Calculated properties

Formula & Symmetry & Case & Functional & Result \\
\hline
PbNbO3 & Pm-3m & on the lattice of CaNbO3 & PBEsol & density of electronic states g(E) within roughly 0.2 eV on either side of the Fermi level 0.361 states/eV per atom \\
Mo3WS4Se4 & P3m1, #156 & - & r2SCAN+D3(BJ) & mean atomic volume 19.1 Å3/atom \\